Simulation summary

- KS2F9 (space group P-1, No. 2): r2SCAN+rVV10 layer electron affinity 3.79 eV, layer thickness between outermost nuclei 8.49 Å, layer spacing in the crystal 8.81 Å, shortest contact between layers 2.77 Å
- Ag2TeBr6 (space group R-3, No. 148): r2SCAN+rVV10 layer electron affinity 4.38 eV, layer thickness between outermost nuclei 3.18 Å, layer strain when freed 0.0 %, layer spacing in the crystal 6.15 Å, shortest contact between layers 3.77 Å
- TlOCl (thallium(III) oxychloride) (space group Pmmn, No. 59): r2SCAN+rVV10 layer electron affinity 6.38 eV, layer thickness between outermost nuclei 5.84 Å, layer spacing in the crystal 8.10 Å, shortest contact between layers 3.61 Å
- FeBAs2O6 (space group C2/c, No. 15): r2SCAN+U+rVV10 layer electron affinity 3.69 eV, layer thickness between outermost nuclei 5.18 Å, layer spacing in the crystal 6.48 Å, shortest contact between layers 3.20 Å